- BaAs₂P (C2/m), P-site S, on 1 of 8 sublattice sites: HSE06 hybrid DFT energy of substitution 1.12 eV
- La3Fe2Sn7 (P2/m), Ca substituting for La (next to 4 Fe and 10 Sn), 1 in 6: DFT (PBEsol) energy of substitution 0.75 eV
- orthorhombic CdP₂, Cd-site Au, on 1 of 8 sublattice sites: HSE06 hybrid DFT (remark: doubtful: it includes the strain energy of another functional's geometry) energy of substitution 1.27 eV
- Ca2Zn4InGa3 (C222), Li substituting for Zn (site 1 of 3), 1 in 12: PET-OMat-S (machine-learned potential) energy of substitution 0.01 eV